Simulation summary

amorphous InGaZnO4 of low density (5.53 g/cm³), O atom (neighbours Ga at 1.87 Å (which has 4 O), Ga at 1.91 Å (3 O), In at 2.12 Å (5 O); 3.0 Å from the defect) at an O vacancy (charge 0; the missing O was bonded to 1 In, 1 Ga and 1 Zn; nearest metals Ga at 1.5 Å, Zn at 1.7 Å, In at 2.1 Å, Ga at 2.8 Å and Ga at 3.3 Å); LAK ΔSCF on r2SCAN geometries (remark: not checked against measurements; a learned potential made the glass); oxygen 1s core-level binding energy minus its mean value in the film without defects: 0.59 eV